Computed values

Within r²SCAN+rVV10, the (0001) surface of InGa3Te4 in P3 is found to have a γ_surf of 0.1 J m⁻².